crystal, symmetry, case, measured, theory, theoretical band gap E_g [eV]
AlFe5Mn2, "P4/mmm, No. 123", -, -, r2SCAN, 0.00
TiZr5Ca6F36, "P-3m1, No. 164", -, -, PBE0, 7.99
NaZrAsS, R3m, -, -, HSE06, 0.76
TiMnK2Cl6, "Pmc21, No. 26", -, -, r2SCAN+U, 2.21
mixed-valence perovskite AuCsBr3, -, -, "optical gap = 1.6 eV (distorted perovskite, optical reflectivity)", HSEsol, 1.21
HfLaCsO4, "Pnma, No. 62", -, -, HSEsol, 4.86
KCr2F6, C2/c, -, -, r2SCAN+U, 1.20
Al3Li2Cs2Cl13, "P1, No. 1", -, -, r2SCAN+rVV10, 5.74
SnGaLiS4, "I-4, No. 82", -, -, HSEsol, 3.40
AlBO3, "Pna21, No. 33", -, -, HSE06, 7.38
KNiH3, P63/mmc, -, -, r2SCAN+rVV10, 0.00
CuBr, "Fm-3m, No. 225", -, "CuBr (zinc blende, F-43m): band gap = 2.91 eV (300 K)", HSE06, 1.98
WLiBr5, "C2/m, No. 12", -, -, HSE06, 0.78
TcMoN10Cl5, "Pm, No. 6", -, -, r2SCAN, 0.00
VLi3S4, "I-42m, No. 121", -, -, HSE06, 2.63
AuAgS, "P21, No. 4", -, -, HSE06, 2.09
ordered Rb1.5K0.5S, "P42/mcm, No. 132", start: HSE06, -, GW (G0W0 from HSE06), 4.22
BPN2F2, "Pc, No. 7", -, -, optB86b-vdW, 5.59
TaBiSr2O6, "I4/m, No. 87", -, -, HSE06, 3.72
cubic ThBaO3, -, -, -, HSE06, 4.62
hexagonal FeYO3, "P63/mmc, No. 194", -, FeYO3 (Pnma): band gap = 2.58 eV, r2SCAN+rVV10, 1.29
RaN6, "C2/m, No. 12", -, -, HSE06, 4.60
Fe2ThP2, "I4/mmm, No. 139", -, -, r2SCAN, 0.00
Nb4O5I10, "C2, No. 5", -, -, HSE06+D3, 1.41